Calculations on the (10-10) surface of SnCo$_3$Nb$_2$ in P6$_3$/mmc (12.9-Å-thick slab) with HSE yield a work function of 4.21 eV.
Calculations on the (010) surface of silver selenide (Ag$_2$Se) in Pnma (4.8-Å-thick slab) with HISS+SOC yield an electron affinity of 3.24 eV.
Calculations on Hf2ZrTiSe8 in P2/m with HSE06+D3 yield a computed band gap of 0.73 eV.
Calculations on Al$_3$Co$_2$Fe in P4/mmm with v2-sregTM yield a magnetic moment of 0.07 μB/atom.
Calculations on the (100) surface of lutetium scandate (LuScO$_3$) in Pnma (8.4-Å-thick slab) with HSE yield a surface energy of 1.42 J/m2.
With r2SCAN+rVV10, we obtain for a V$_\text{Br}^{0}$ center in cesium manganese bromide (CsMnBr$_3$) in P6$_3$/mmc (supercell size: 30 atoms) (remark: not the ground state) a computed widest gap near the Fermi level of 2.059 eV and a computed gap between filled and empty levels of 0.019 eV.
Calculations on the (010) surface of Sc$_4$BBrCl$_4$ in C2/m (3.6-Å-thick slab) with GGA-PBEsol yield an ionization potential of 3.04 eV.
With r2SCAN+SOC, we obtain for the (100) surface of Nb4WGe3 in I4/mcm (10.0 Å film) a work function of 4.24 eV.
With HSE06+D3, we obtain for a two-dimensional structure of Bi$_2$S$_2$Te in R-3m (1-layer) a mean distance to the nearest neighbour of 2.831 Å, a height between the outermost atoms of 6.992 Å and a lattice constant a of 4.131 Å.
With vdW-DF-cx, we obtain for Sr substituting for La in Ca2Mg3La in P4/mmm (1 in 4) a substitution energy of 0.01 eV.
Calculations on a Ga$_\text{i}^{0}$ center in Ga$_2$La$_8$Si in P-1 (supercell size: 33 atoms) with r²SCAN yield a largest shift of a host atom of 1.240 Å.
With r2SCAN+D3(BJ), we obtain for a V$_\text{In}^{0}$ center (next to 1 P and 3 Sb) in ordered In$_{0.5}$Al$_{0.5}$P$_{0.25}$Sb$_{0.75}$ in Pm (32-atom cell, μ$_i$ = μ$_i$(pure element)) a formation energy of 1.84 eV.
Calculations on Mn$_2$Ge in Fmmm with r²SCAN yield a spin polarisation near the Fermi level of -41.67 % and a largest spin moment on one atom of 3.942 μB.
Calculations on Sn$_2$Mg$_2$Sr in P4/nmm with r2SCAN+rVV10 yield a volume of 27.6 Å³/atom.
Calculations on a Cl$_\text{O}$ center in barium dysprosium niobate (Ba$_2$DyNbO$_6$) in Fm-3m (with 8.33% chlorine) with GGA-PBEsol yield a mean distance from the doped site to its 2 nearest neighbours of 2.594 Å and a change in volume per atom of 9.242 %.
Calculations on the (11-20) surface of In2GaPSb2 in P3m1 (8.7 Å film) with HSE yield a computed band gap of 1.41 eV.